Calculated properties

Experimentally, unstrained MnTe (NiAs type, P63/mmc) has an optical gap of 1.3 eV (approximate value). When hexagonal manganese telluride (biaxial ε_∥ = +2.4%, (0001) plane) is calculated with PBE (remark: doubtful: the gap is so narrow that the bands may be crossed or inverted), the computed bandgap energy is 0.09 eV.

When NaLiTa2O6 (Pmm2) is calculated with LDA, the computed bandgap energy is 2.10 eV.

We ran HSE06@PBE on MgZn5O6 (P3m1) and found that its computed bandgap energy is 2.80 eV.

We ran PBE on Sr2ZrTiO6 (I4/m) and found that its computed bandgap energy is 2.64 eV.